1. 1T-NiTe2 (P-3m1), reaction: uptake_S: the RPA on a reaction (on r²SCAN's orbitals) energy given off on taking up solid S by the RPA 0.15 eV per S atom
2. niccolite (NiAs), reaction: uptake_S: the RPA on a reaction (on r²SCAN's orbitals) energy given off on taking up solid S by the RPA 0.51 eV per S atom